{"compound": "SnGeO3", "space_group": "R-3, #148", "system": "two-dimensional structure, 2-layer", "method": "rVV10", "conduction band minimum below the vacuum level [eV]": 2.83}